{"formula": "Pd₄Se", "sg": "Cmcm, No. 63", "xc": "DFT-r2SCAN", "E_form [eV/atom]": -0.1}
{"formula": "Mg-doped InP (10^17 cm⁻³) grown at 700 °C with an anion share of 0.7", "xc": "HSE (33% exact exchange) defect energies in mass action", "log10 of the free hole concentration p in cm⁻³": 16.97, "log10(compensating charge concentration [cm^-3])": 15.07}
{"formula": "Tl₂BaF₄", "sg": "I4/mmm, No. 139", "xc": "r2SCAN+rVV10", "E_form [eV/atom]": -2.9}
{"formula": "Zn-doped GaAs (10^15.8 cm⁻³) grown at 875 °C with an anion share of 0.5", "xc": "VASP (PBEsol with hybrid band edges)", "log10 of the free hole concentration p in cm⁻³": 15.86, "log10(compensating charge concentration [cm^-3])": 14.51, "dopant chemical potential relative to saturation [eV]": -1.69}
{"formula": "(100) ullmannite-type PdSbS surface", "sg": "P2₁3, No. 198", "xc": "r2SCAN+rVV10", "E_surf [J/m²]": 0.7}
{"formula": "Be-doped BAs (10^18.8 cm⁻³) grown at 865 °C with an anion share of 0.5", "xc": "HSE (25% exact exchange, 33% in cubic BN) defect energies in mass action", "remark": "in holes, at the solubility limit", "log10 of the doping limit in cm⁻³": 18.93}
{"formula": "NaYF₄", "sg": "P4/mmm, No. 123", "xc": "DFT-r2SCAN", "net spin moment [μB per atom]": 0.0}
{"formula": "(101̄4) O3-LiCoO₂ surface", "case": "treated as non-magnetic", "xc": "DFT-r2SCAN", "E_surf [J/m²]": 1.4}
{"formula": "CH3Cl", "xc": "r2SCAN-D4", "lattice energy [kJ/mol]": 34.1, "mole volume [cm³/mol]": 35.0, "D_calc [g/cm3]": 1.44}
{"formula": "LiCd7PdRh15O32", "sg": "R3m", "xc": "DFT-r2SCAN", "D_calc [g/cm3]": 7.27, "energy relative to the most stable decomposition products [meV atom⁻¹]": 11, "energy of cohesion [eV/atom]": 4.35}
{"formula": "HfO2: the (−111) surface of monoclinic HfO2 with 1 O and 4 H added, structure 75f296", "xc": "DFT-r2SCAN", "energy relative to the initial configuration [eV]": -2.62}
{"formula": "TiNiCuSi2", "sg": "P4/nmm", "xc": "a learned potential, on a structure that the potential relaxed and DFT didn't", "MLIP-relaxed volume (no DFT relaxation) [A^3/atom]": 13.12, "formation energy from a machine-learning potential on its own relaxed structure without DFT relaxation [eV/atom]": -0.427, "MLIP energy above competing phases (MLIP-relaxed structure, no DFT relaxation) [meV atom⁻¹]": 99}
{"formula": "NiRhBi₂", "sg": "P3̄m1, No. 164", "xc": "DFT-r2SCAN", "D_calc [g/cm3]": 11.93, "energy relative to the most stable decomposition products [meV atom⁻¹]": 83, "energy of cohesion [eV/atom]": 3.75, "N(EF) [per eV per atom]": 0.58}
{"formula": "(211) YPd₃S₄ surface", "sg": "Pm3̄n, No. 223", "xc": "r2SCAN+rVV10", "E_vac − EF [eV]": 5.0}
{"formula": "TmPt₂Sn", "sg": "P6₃/mmc, No. 194", "xc": "DFT-r2SCAN", "remark": "4f moments left out", "net spin moment [μB per atom]": 0.0}
{"formula": "NpO3", "sg": "I4/mcm", "xc": "DFT-r2SCAN", "E_form [eV/atom]": -2.9}